Simulation summary

PBEsol on r2SCAN geometries run on isolated Cu atom dissolved interstitially in a-C:H (H atomic fraction 36%), charge 0, mean over cells' lowest sites (remark: not checked against measurements; the glass is a bond-switching model; the glass settled further in some cells) finished: solution energy relative to bulk Cu = 1.65 eV, E_sol vs. isolated Cu atom = -2.43 eV
r2SCAN meta-GGA run on CuAl2 (space group I4/mcm), Si on Al's site, rich limits set by the pure elements or spontaneous vacancies, ignoring other compounds (remark: not checked against measurements) finished: E_sol(Si), Cu-rich, μ_Si = E_bulk(Si) = 0.29 eV, E_sol(Si), Al-rich, μ_Si = E_bulk(Si) = 0.53 eV
rev-vdW-DF2 on r2SCAN+rVV10 geometries run on amorphous SiBCN network in which 8% of the atoms are hydrogen (simulation cell Si28B24N54C8H10), one HF molecule, at one cell's lowest site, centred 2.08 Å from the nearest atom of the undisturbed glass, closest contact H to N 1.63 Å (remark: not checked against measurements; the glass is a bond-switching model; for the intact gas, which may also react with the glass) finished: energy of solution from the gas phase (negative if energetically favourable) = -0.66 eV
r2SCAN on r2SCAN+rVV10 geometries run on a-SiCN:H with 39 at.% H (modeled as Si36N22C28H54), one H2O molecule, at one cell's lowest site, centred 1.84 Å from the nearest atom of the undisturbed glass, closest contact O to H 1.83 Å (remark: not checked against measurements; the glass is a bond-switching model; for the intact gas, which may also react with the glass) finished: energy of solution from the gas phase (negative if energetically favourable) = -0.48 eV
PBE0-D3(BJ) on r2SCAN+rVV10 geometries run on InGaZnO4 (amorphous), one H2O molecule, at one cell's lowest site, centred 2.33 Å from the nearest atom of the undisturbed glass, closest contact H to O 1.48 Å (remark: not checked against measurements; a learned potential made the glass; bonds of the glass change; for the intact gas, which may also react with the glass) finished: energy of solution from the gas phase (negative if energetically favourable) = -1.08 eV
r2SCAN meta-GGA run on Cu (space group #225), Ir_Cu (remark: not checked against measurements) finished: solution energy of Ir relative to bulk Ir = 0.27 eV
HSE06 on r2SCAN geometries run on Na atom inserted into amorphous Si4O5N2, charge +1, Fermi level at mid-gap, mean over cells' lowest sites (remark: not checked against measurements; a learned potential made the glass) finished: E_sol vs. isolated Na atom = -2.53 eV
RPBE on rescaled r2SCAN geometries run on Al3Sc (space group #221), S at a vacancy trap on the Sc sublattice, S next to 4 Al and 1 Sc, including the vacancy's formation, S taken from H2S with release of H2, removed Sc referred to the pure element (remark: not checked against measurements) finished: solution energy without ZPE correction = 2.86 eV, ZPE-corrected solution energy (ZPE from r2SCAN) = 2.77 eV